First-principles data

Zr2AuIn [P4/mmm] by r2SCAN → quadrupole coupling size (Au) 237 MHz, highest NQR line (Au) 119 MHz
PdPt$_3$Au intermetallic [C2/m, monoclinic] by r2SCAN → quadrupole coupling size (Au) 72.3 MHz, highest NQR line (Au) 36.3 MHz
RbAuH4 [C2/c] by r2SCAN → quadrupole coupling size (Au) 1276 MHz, highest NQR line (Au) 638 MHz
CaMgAu4 [P6/mmm] by r2SCAN → quadrupole coupling size (Au) 272 MHz, highest NQR line (Au) 136 MHz
Hf3IrCu2Al3 [P-62m] by r2SCAN → quadrupole coupling size (Ir) 279 MHz, highest NQR line (Ir) 139 MHz
Cs$_2$Hg$_2$GeBr$_4$ [I4/mmm, tetragonal] by r2SCAN+rVV10 → quadrupole coupling size (Hg) 210 MHz, highest NQR line (Hg) 105 MHz
strontium iridium indium nitride Sr$_2$IrInN [P4/mmm, tetragonal] by r2SCAN → quadrupole coupling size (Ir) 955 MHz, highest NQR line (Ir) 478 MHz
Mg$_6$IrZn$_{12}$ intermetallic [R$\bar{3}$, rhombohedral] by r2SCAN → quadrupole coupling size (Ir) 178 MHz, highest NQR line (Ir) 89.1 MHz
barium palladium iridium oxide Ba$_2$PdIrO$_6$ [C2/m, monoclinic] by r2SCAN → quadrupole coupling size (Ir) 656 MHz, highest NQR line (Ir) 337 MHz
SrIrInGa intermetallic [R3m, rhombohedral] by r2SCAN → quadrupole coupling size (Ir) 439 MHz, highest NQR line (Ir) 219 MHz
Sr8Mg2Ga [C2/m] by r2SCAN → quadrupole coupling size (Ga) 9.63 MHz, highest NQR line (Ga) 4.84 MHz
cesium mercury rhodium chloride CsHgRhCl$_6$ [P312, trigonal] by r2SCAN+rVV10 → quadrupole coupling size (Hg) 81.3 MHz, highest NQR line (Hg) 40.7 MHz
Cs3CaHg2F9 [P-3m1] by r2SCAN → quadrupole coupling size (Hg) 1.15 MHz, highest NQR line (Hg) 0.577 MHz
LaAu$_3$Ga$_7$ intermetallic [R$\bar{3}$c, rhombohedral] by r2SCAN → quadrupole coupling size (Au) 117 MHz, highest NQR line (Au) 59.0 MHz
zirconium osmium arsenide ZrOsAs [P$\bar{6}$2m, hexagonal] by r2SCAN → quadrupole coupling size (Os) 29.8 MHz, highest NQR line (Os) 16.5 MHz
W$_2$RuIr intermetallic [Pmma, orthorhombic] by r2SCAN → quadrupole coupling size (Ir) 32.9 MHz, highest NQR line (Ir) 16.7 MHz
Ca$_2$Pt$_4$AuGa$_3$ intermetallic [P$\bar{4}$m2, tetragonal] by r2SCAN → quadrupole coupling size (Au) 40.9 MHz, highest NQR line (Au) 20.4 MHz
yttrium rhodium iridium boride YRhIr$_2$B$_2$ [Cmmm, orthorhombic] by r2SCAN → quadrupole coupling size (Ir) 363 MHz, highest NQR line (Ir) 194 MHz, field gradient Vzz (B) -0.37 ×10²¹ V/m², quadrupole coupling size (B) 0.362 MHz, highest NQR line (B) 0.188 MHz
LaAuGa$_2$Al intermetallic [Imm2, orthorhombic] by r2SCAN → quadrupole coupling size (Au) 37.5 MHz, highest NQR line (Au) 18.8 MHz
CuIrS2 [C2/m] by r2SCAN → quadrupole coupling size (Ir) 200 MHz, highest NQR line (Ir) 105 MHz
BaIrZn$_2$Sn intermetallic [P4/mmm, tetragonal] by r2SCAN → quadrupole coupling size (Ir) 145 MHz, highest NQR line (Ir) 72.5 MHz
Ba8NiPd2 [C2/m] by r2SCAN+rVV10 → quadrupole coupling size (Pd) 117 MHz, highest NQR line (Pd) 34.1 MHz
copper gold silicide Cu$_2$Au$_2$Si [Fmm2, orthorhombic] by r2SCAN → quadrupole coupling size (Au) 167 MHz, highest NQR line (Au) 85.4 MHz, field gradient's asymmetry (Si) 0.18
La2Cu3AuAl4 [P-4m2] by r2SCAN → quadrupole coupling size (Au) 161 MHz, highest NQR line (Au) 80.4 MHz